{"compound": "Cs2In3I2Br3", "space_group": "C2/m", "method": "HSE06", "average first-shell bond length around the In site [Å]": 3.398}